WAu5 (Cmmm)
functional: AM05
calculated energy gap: 0.00 eV

Ba3MoO6 (C2/m), +2% isotropic strain within the (010) plane
functional: HSE06 hybrid DFT
calculated energy gap: 3.28 eV

BaNi (P63/mmc)
functional: PBEsol+SOC
calculated energy gap: 0.00 eV

VGa (Cmcm)
functional: PBEsol+SOC
calculated energy gap: 0.00 eV
experiment: VGa (phase not stated): band gap = 0 eV (a metal, no gap)